At the r²SCAN level, Ruddlesden-Popper Ba2RuO4 shows a minimum plasma energy over polarizations of 0.54 eV, a ratio of the second-largest to the largest principal plasma energy of 1, a flat-surface absorptance averaged over the solar spectrum of 74 %, a visible light transmittance of a film 200 nm thick of 18 %, a localised surface plasmon Q factor (−ε_1/ε_2) for 555 nm light of 0.00 and a reflectivity at 555 nm of 20 %.
At the r²SCAN level, Os3O8 (Cmmm) shows a G of 103 GPa and a Young modulus of 272 GPa.